{"compound": "ordered PbTe0.25Se0.75", "space_group": "Pm-3m", "method": "r²SCAN", "energy of mixing ΔE_mix (reference states: PbTe and PbSe, both in space group Fm-3m) [meV atom⁻¹]": 28.08}